Calculated properties

* Sc2N (space group R-3m): LDA computed bandgap 0.00 eV